Calculated properties

* hydroxyl-terminated α-Al2O3(0001) at a bridging OH coverage of 15.3 nm⁻², surface Al atom (bonded to 5 O; 1.4 Å below the adsorbate-free surface's top heavy atom) beside the adsorbed product of the step O-H* + WCl5 → O-WCl4* + HCl, adsorption density 0.73 nm⁻²: r²SCAN ΔSCF on r²SCAN+rVV10 geometries (remark: its lab check passed, but had no case like this; its calibration, in a metal, may not carry over; the product may have lower forms) Al 2p3/2 BE (vs. E_vac of the adsorbate-free surface, one-point calibration to experiment) 78.03 eV
* AlN(0001) with a 3:4 ratio of adsorbed F to top-layer Al, surface Al atom (bonded to 3 N, and to P of the adsorbate; 1.7 Å below the adsorbate-free surface's top heavy atom) beside intact adsorbed PH3, adsorption density 1.00 nm⁻²: r²SCAN ΔSCF on r²SCAN+rVV10 geometries (remark: its lab check passed, but had no case like this; the slab has an unscreened polarization field; the slab's own field lowers the top's lines by roughly 0.55 eV against the substrate's; its calibration, in a metal, may not carry over; a bond of the surface opens) Al 2p3/2 BE (vs. E_vac of the adsorbate-free surface, one-point calibration to experiment) 80.05 eV
* adsorbate-free Al (111) facet, surface Al atom (bonded to 9 Al, and to O of the adsorbate; 0.2 Å above the adsorbate-free surface's top heavy atom) beside the adsorbed product of the step AlMe2(OiPr) → AlMe(OiPr)* + Me*, adsorption density 0.91 nm⁻²: r²SCAN ΔSCF on r²SCAN+rVV10 geometries (remark: its lab check passed, but had no case like this; the product may have lower forms) Al 2p3/2 core-level binding energy (CLBE, Fermi-level reference, aligned to one measured peak) 73.16 eV, Al 2p3/2 binding energy shift relative to the substrate peak 0.51 eV, ΔBE_initial(Al 2p3/2) vs. substrate peak 0.41 eV, final-state contribution to the Al 2p3/2 core-level shift relative to the substrate peak 0.10 eV